Calculations on Hf₂TiNi in P4/mmm with r2SCAN yield an E_form of -0.17 eV/atom.

With HISS, we obtain for a (010) film of Bi₅Sb₇ (~13 Å thick ({11-20} of the parent hexagonal lattice), outermost Sb replaced by P) an electron affinity (EA) of 4.44 eV.

Calculations on the (0 0 1) BaAgI₃ surface in C2/m (thickness t = 15.2 Å) with rMS-RPBEl yield a valence band maximum below the vacuum level of 5.24 eV.

As measured, ZrS2 (P-3m1) has a band gap of 1.68 eV (n-type). Calculations on a (1 0 0)-oriented surface of ZrS₂ (zirconium disulphide) in P2₁/m (thickness t = 19.2 Å) with HSE06 yield a calculated energy gap of 1.97 eV.

Calculations on a tellurium-on-selenium substitution (site 1 of 3) in α-diarsenic triselenide (substitution level 1/24) with HSE06+D3(BJ) yield a ΔE_sub of 0.45 eV.

With PET-OMat-S (machine-learned potential), we obtain for Mo₂PtPd₆ in C2/m (remark: without LO-TO splitting) a highest-frequency Γ mode without LO–TO splitting of 216 cm⁻¹.

With PET-MAD-S 1.6 (machine-learned potential), we obtain for ScTi3In3 in P63/m an E_form of -0.25 eV/atom.

With MACE-MPA-0 (machine-learned potential), we obtain for Mo₂CoRh₅ in Amm2 an E_form of -0.19 eV/atom.

Calculations on the (010) surface of CaMg5Ag2 in Immm (13.0 Å film) with HSE06 yield a calculated energy gap of 0.00 eV.

With r2SCAN, we obtain for a neutral aluminum vacancy (site 2 of 2) in Ga₃Al₄As₇ in Imm2 (28-atom host supercell) (remark: doubtful: the moment doesn't fit the electron count, so bands are partly filled on this k-mesh) a total magnetic moment per cell of 1.147 μB and a largest single-site spin moment (m_max) of 0.238 μB.

With SCAN+rVV10, we obtain for Hf₆VSb₂ in P31m a mean density of states in a window of roughly ±0.4 eV centred on EF of 0.754 states/eV per atom.

With r2SCAN, we obtain for a titanium-on-indium substitution in blue gold (AuIn₂) (6.25% Ti doping) a mean density of states in a window of roughly ±0.4 eV centred on EF of 0.388 states/eV per atom.

Calculations on HfIr2Zn in Fm-3m with r2SCAN+SOC (remark: doubtful) yield a mean density of states in a window of roughly ±0.4 eV centred on EF of 0.156 states/eV per atom.

Calculations on BaAu2SnS4 in I222 with SevenNet-l3i5 (machine-learned potential) yield a lowest Γ-point phonon frequency excluding acoustic modes (imaginary reported as negative) of 30.68 cm⁻¹.

Calculations on a neutral germanium interstitial in BaGeOsO₆ in P312 (27-atom host supercell) with r2SCAN yield a calculated width of the largest electronic gap close to EF of 2.068 eV and a calculated HOMO-LUMO energy gap ΔEHL of 0.000 eV.

Calculations on a germanium-on-aluminum substitution in Ca₂PdAl₃ in R3̄m (substitution level 1/12) with PBEsol yield a ΔE_sub of -0.35 eV.

With HSE06, we obtain for a neutral yttrium vacancy in Y₂PdCu₃Ga₄ in P4̄m2 (30-atom supercell, elemental reference states) (remark: doubtful: it includes the strain energy of another functional's geometry) an E_form of 4.14 eV.

With PBEsol, we obtain for a neutral silicon vacancy (next to 1 Ge, 4 Si, 1 Ta and 4 W) in TaWGeSi₃ in P4mm (24-atom supercell, elemental reference states) an E_form of 3.31 eV.

With PBE0-1/3, we obtain for Cu₂InAlO₄ in Imm2 a calculated width of the largest electronic gap close to EF of 4.147 eV and a calculated HOMO-LUMO energy gap ΔEHL of 4.147 eV.

With r2SCAN+SOC, we obtain for Pt₂Ga₃ in C2/m a calculated energy gap of 0.00 eV.

With PBEsol, we obtain for the (0 0 1) SrHN surface in Cmcm (thickness t = 13.6 Å) an electron affinity (EA) of 1.41 eV.

Calculations on CoPdNi₂ in I4̄m2 with HISS yield a calculated energy gap of 0.00 eV.

With BLYP, we obtain for the neutral nitrogen interstitial in La₈RhGe₅ in I4̄ (28-atom host supercell) a mean density of states in a window of roughly ±0.4 eV centred on EF of 0.557 states/eV per atom.

Calculations on a rhodium-on-cobalt substitution (site 2 of 3) in Ti₃IrCo₂ in P3̄m1 (substitution level 1/12) with HSE06 (remark: doubtful: it includes the strain energy of another functional's geometry) yield a ΔE_sub of -0.75 eV.